CuMnO2 (C2/m)
functional: DFT-r2SCAN
κ-weighted median phonon MFP (r2SCAN, BTE, 300 K): 91.7 nm
4ph scattering rate Γ_4ph normalised by the total rate for heat-carrying modes at room temperature (BTE with r2SCAN force constants): 13.2 %

Pr2TiO5 (Pnma)
functional: DFT-r2SCAN
κ-weighted median phonon MFP (r2SCAN, BTE, 300 K): 41.3 nm
4ph scattering rate Γ_4ph normalised by the total rate for heat-carrying modes at room temperature (BTE with r2SCAN force constants): 5.5 %

CaGeN (P4/nmm)
functional: DFT-r2SCAN
κ-weighted median phonon MFP (r2SCAN, BTE, 300 K): 12.2 nm
4ph scattering rate Γ_4ph normalised by the total rate for heat-carrying modes at room temperature (BTE with r2SCAN force constants): 13.4 %

HfS₂ (P-3m1)
functional: r2SCAN+rVV10
κ-weighted median phonon MFP (r2SCAN, BTE, 300 K): 91.3 nm
4ph scattering rate Γ_4ph normalised by the total rate for heat-carrying modes at room temperature (BTE with r2SCAN force constants): 6.0 %

BaRuO₄ (I4₁/a)
functional: DFT-r2SCAN
κ-weighted median phonon MFP (r2SCAN, BTE, 300 K): 8.7 nm
4ph scattering rate Γ_4ph normalised by the total rate for heat-carrying modes at room temperature (BTE with r2SCAN force constants): 22.6 %

Al₆C₃N₂ (R-3m)
functional: DFT-r2SCAN
κ-weighted median phonon MFP (r2SCAN, BTE, 300 K): 47.4 nm
4ph scattering rate Γ_4ph normalised by the total rate for heat-carrying modes at room temperature (BTE with r2SCAN force constants): 3.2 %